First-principles data

| crystal | space group | case | theory | remark | result |
|---|---|---|---|---|---|
| attack of H₂O₂ on the oxidized niobium nitride surface model NbO(OH)₂-NHNbO(OH)₂ in water that cleaves Nb–N and leaves O–O intact | - | pathway with the entering group first bound to the metal, at 1 M etchant with 3 more explicit waters | PBE0-D3(BJ)/SMD//B3LYP-D4 | this method missed its lab check; in ωB97M-V/SMD it lies below a neighboring minimum, so is no barrier from that side; includes the metal's uptake of water; the metal may hold too few waters; forms with a further bridge, which can be much lower, were left out | Gibbs energy of the first transition state relative to the separated reactants (Nb-O forms, 25 °C) -46.1 kJ/mol |
| zincblende CdTe | F4̄3m, No. 216 | nickel incorporated on the cadmium sublattice, μ_tot(q = 0) = 2 μB, μ_tot(q = -1) = 1 μB | DD-r²SCAN | such values missed their lab check | relaxation energy (charge 0, from the geometry of charge -1) 0.17 eV; Huang Rhys factor (charge 0, from the geometry of charge -1) 16; effective phonon energy (charge 0, along the 0/-1 configuration coordinate) 9 meV; relaxation energy (charge -1, from the geometry of charge 0) 0.17 eV; Huang Rhys factor (charge -1, from the geometry of charge 0) 16; effective phonon energy (charge -1, along the 0/-1 configuration coordinate) 9 meV |
| gaseous Si(allyl)Cl3 | - | name: (allyl)trichlorosilane | G0W0@ωB97X-D3(BJ)//ωB97X-D3(BJ) | not checked against measurements | binding energy of occupied level 14 (counted from the highest, with levels of like energy grouped) 22.7 eV; binding energy of occupied level 15 (counted from the highest, with levels of like energy grouped) 25.4 eV; binding energy of occupied level 16 (counted from the highest, with levels of like energy grouped) 25.4 eV; binding energy of occupied level 17 (counted from the highest, with levels of like energy grouped) 26.5 eV |
| Ce-alloyed polar Pca2₁ HfO₂ with Ce on 12.5% of cation sites | - | epitaxial constraint: polar phase (111), biaxial strain 0%, orientation of lowest energy for this phase, 1 SQS, Hf₂₈Ce₄O₆₄ | DFT-LDA | not checked against measurements | shortest edge of the pseudocubic cell 5.037 Å; middle edge of the pseudocubic cell 5.066 Å; longest edge of the pseudocubic cell 5.214 Å |
| Ga on Mo's site in free-standing monolayer 2H-MoTe2 | - | - | r²SCAN+rVV10 | not checked against measurements | formation energy when neutral (from solid Ga and bcc Mo) 2.86 eV |
| single Nb dopant replacing a host atom 2.2 Å under the Rh(111) surface | - | - | RPBE on rescaled rev-vdW-DF2 geometries | the same calculation in rev-vdW-DF2 missed its lab check on pure metals | substitution energy (Nb taken from solid Nb, Rh returned to solid Rh) -2.40 eV; segregation energy (from the like site 4.3 Å deep, negative if this site is favored) -0.55 eV |
| gaseous TiCl4(py) | - | name: tetrachloro(pyridine)titanium | binary-encounter-Bethe (BEB) theory on Hartree-Fock orbitals with an ωB97M-V threshold | not checked against measurements | total electron-impact ionization cross section at 12 eV 0.337 Å²; total electron-impact ionization cross section at 15 eV 2.85 Å²; total electron-impact ionization cross section at 20 eV 8.75 Å²; total electron-impact ionization cross section at 30 eV 17.2 Å²; total electron-impact ionization cross section at 50 eV 24.4 Å²; total electron-impact ionization cross section at 70 eV 26.0 Å² |
| Al₂O₃-covered Al₀.₂₅Ga₀.₇₅N(0001) | - | Al atom (bonded to 1 O at 1.76 Å, 2 N at 1.85 to 1.87 Å and 1 F at 1.91 Å; bonded to the added F; 0.8 Å into the Al0.25Ga0.75N from the interface at the Ga face (0001) of Al0.25Ga0.75N) at an N vacancy with added F (charge +2; 1.4 Å into the Al0.25Ga0.75N from the interface at the Ga face (0001) of Al0.25Ga0.75N) in a stack | PBEsol ΔSCF on HSE06 geometries | atoms' shifts narrowly missed their lab check; one small model of the interface; the glass has partly ordered; the frozen core made Al's shifts 12% off in test molecules | core-level Al 2p binding-energy shift (relative to the same atom without the defect) 1.43 eV; initial-state part of the Al 2p shift (relative to the same atom without the defect) 1.31 eV; final-state (screening) part of the Al 2p shift (relative to the same atom without the defect) 0.12 eV |
| In-Zn-O in the amorphous phase (In:Zn at. ratio 2:1) | - | O atom (neighbours In at 2.08 Å (which has 4 O), In at 2.22 Å (6 O), In at 2.25 Å (6 O), In at 2.31 Å (5 O)), pristine, quenched model 8 | r²SCAN ΔSCF | not checked against measurements; a learned potential made the glass | core-level O 1s binding-energy shift (relative to its element's mean in the defect-free film) 0.15 eV |
| the aqueous cleavage of the Si-Ge bond of Si(OH)F2-GeH3 (a cluster model of SiGe) by F⁻ | - | 3 further explicit waters, etchant at 1 mol/L, associative path | LC-ωPBE-D3(BJ)/SMD//B3LYP-D4 | this method missed its lab check; ωB97M-V's barriers for Ge and SiGe are far above those from measured etch rates | Gibbs energy barrier at 25 °C (largest rise from the reactants or any minimum reached first) 75.2 kJ/mol; log10 of the Eyring rate per bond in s⁻¹ (25 °C, 1 mol/L of etchant) -0.4 |
| the aqueous cleavage of the In-O bond of In(OH)F(H2O)-OIn(OH)2(H2O) (a cluster model of In2O3) by H2O2 (keeping its O-O bond) | - | 3 further explicit waters, etchant at 1 mol/L, an alternative to the lowest path found, a path on which the metal first binds the new group | r²SCAN-D4/SMD//B3LYP-D4 | this method missed its lab check; the metal has fewer neighbors than in many solids, so may react far more easily than its film; the metal may hold too few waters; ωB97M-V's barriers on metals are below measured ones; forms with a further bridge, which can be much lower, were left out | Gibbs energy barrier at 25 °C (largest rise from the reactants or any minimum reached first) 46.1 kJ/mol |
| layer of O adatoms on Pt(111) | - | 10.6 oxygen atoms per square nanometer | BEEF-vdW on rescaled rev-vdW-DF2 geometries | the same calculation in rev-vdW-DF2 missed its lab check on pure metals; the layer reconstructs the surface, and other reconstructions may be lower | mean adsorption energy per O atom (O taken from gaseous H2O minus H2, negative if exothermic) 1.63 eV |